{"formula": "Ta₂MnAl₃", "sg": "R3̄m, #166", "xc": "r2SCAN+rVV10", "E_form [eV atom⁻¹]": -0.36}
{"formula": "Zn₄CoFe₄Rh₃O₁₆", "sg": "C2/m, #12", "xc": "HSE06", "E_form [eV atom⁻¹]": -1.47}
{"formula": "Ag₁₆Sn₇TaTe₁₆Se₈", "sg": "Pm, #6", "xc": "r2SCAN+rVV10", "E_form [eV atom⁻¹]": -0.15}
{"formula": "Be31CoO32", "sg": "Fmm2", "xc": "r2SCAN0", "E_form [eV atom⁻¹]": -2.96}
{"formula": "La₂Bi₄O₉", "sg": "C2, #5", "xc": "r2SCAN", "E_form [eV atom⁻¹]": -2.09}
{"formula": "ordered Fe₅Ga₀.₅Al₂.₅", "sg": "I422, #97", "xc": "r2SCAN", "E_form [eV atom⁻¹]": -0.09}
{"formula": "MgSb₂(PO₄)₂(OH)₂", "sg": "P1, #1", "xc": "r2SCAN", "E_form [eV atom⁻¹]": -1.94}
{"formula": "Mn₃Sn₂", "sg": "Pnma, #62", "xc": "r2SCAN", "E_form [eV atom⁻¹]": -0.06}